Task: estimate the r2SCAN result for tetragonal GePrSc (space group I4/mmm).
Answer: energy of formation -0.8 eV/atom

Q: What does r2SCAN give for hexagonal LaSr2Zn6 (space group P6/mmm)?
A: The energy of formation is -0.3 eV/atom.

Q: What does r2SCAN give for orthorhombic Ag5GaSc6 (space group Cmmm)?
A: The energy of formation is -0.3 eV/atom.

Q: What does r2SCAN give for tetragonal PRh2SiYb (space group I4mm)?
A: The energy of formation is -1.2 eV/atom.

Q: What does r2SCAN give for orthorhombic AlFeHf (space group Imma)?
A: The energy of formation is -0.4 eV/atom.

Q: What does r2SCAN+rVV10 give for CsK2PuCl6 (space group R3)?
A: The energy of formation is -2.4 eV/atom.

Q: What does r2SCAN give for cubic Ba4LaO12Ta3 (space group Im-3m)?
A: The energy of formation is -3.2 eV/atom.

Q: What does r2SCAN give for tetragonal CaGe2MgRu2 (space group P4mm)?
A: The energy of formation is -0.5 eV/atom.

Task: estimate the r2SCAN+rVV10 result for triclinic C10H14B2Cl4MnN2O4 (space group P-1).
Answer: energy of formation -0.7 eV/atom

Task: estimate the r2SCAN+U result for trigonal AcCoO6Os (space group P312).
Answer: energy of formation -2.0 eV/atom

Task: estimate the r2SCAN result for orthorhombic Er3FO10Se2Si (space group Pnna).
Answer: energy of formation -2.9 eV/atom

Q: What does r2SCAN give for Zr2Pd3 (space group I4/mmm)?
A: The energy of formation is -0.7 eV/atom.

Q: What does r2SCAN+rVV10 give for triclinic silver(II) fluorosulfate (space group P-1)?
A: The energy of formation is -1.3 eV/atom.

Q: What does r2SCAN give for Zr2Cr4Co3C3 (space group C2/c)?
A: The energy of formation is -0.2 eV/atom.

Task: estimate the r2SCAN+U result for triclinic Cl8HPu2 (space group P-1).
Answer: energy of formation -1.9 eV/atom

Q: What does r2SCAN give for Ba2AuAl2 (space group C2/c)?
A: The energy of formation is -0.4 eV/atom.

Task: estimate the r2SCAN result for Li2BaPH (space group Cmcm).
Answer: energy of formation -0.9 eV/atom

Q: What does r2SCAN give for orthorhombic strontium nitrate (space group Fdd2)?
A: The energy of formation is -1.1 eV/atom.
Measurements on Sr(NO3)2 (Pa-3) find a formation enthalpy of -233.8 kcal/mol (298 K).

Task: estimate the r2SCAN+rVV10 result for trigonal AgCl6RbTh (space group P-31c).
Answer: energy of formation -2.1 eV/atom

Q: What does r2SCAN+U give for trigonal CoF6HgZn (space group P-31c)?
A: The energy of formation is -2.2 eV/atom.

Q: What does r2SCAN+rVV10 give for trigonal BaCl6CsPu (space group P-31c)?
A: The energy of formation is -2.6 eV/atom.

Q: What does r2SCAN give for tetragonal CuNi4Pt4 (space group I4/mmm)?
A: The energy of formation is -0.1 eV/atom.

Q: What does r2SCAN give for orthorhombic Mo5Nb7 (space group Cmmm)?
A: The energy of formation is -0.1 eV/atom.

Task: estimate the r2SCAN result for cubic CoIn12La4 (space group Im-3m).
Answer: energy of formation -0.5 eV/atom

Q: What does r2SCAN+rVV10 give for Nb2Se8Br (space group I422)?
A: The energy of formation is -0.7 eV/atom.

Q: What does r2SCAN give for orthorhombic Au2HfZn8 (space group Immm)?
A: The energy of formation is -0.1 eV/atom.

Task: estimate the r2SCAN result for rhombohedral Cu5Zn12Zr2 (space group R-3m).
Answer: energy of formation -0.2 eV/atom

Q: What does r2SCAN give for monoclinic Cu4MnPd (space group C2/m)?
A: The energy of formation is -0.1 eV/atom.

Q: What does r2SCAN+rVV10 give for tetragonal lanthanum antimonide (space group P4/mmm)?
A: The energy of formation is -1.2 eV/atom.
In experiments on LaSb (NaCl type, Fm-3m), the formation enthalpy is -70.8 kcal/mol.

Q: What does r2SCAN+rVV10 give for K8Au2O3 (space group C2/m)?
A: The energy of formation is -0.8 eV/atom.

Q: What does r2SCAN give for orthorhombic palladium(III) oxide (space group Cmmm)?
A: The energy of formation is -0.5 eV/atom.

Task: estimate the r2SCAN+U result for triclinic CoO24P6Sn2V3 (space group P1).
Answer: energy of formation -2.3 eV/atom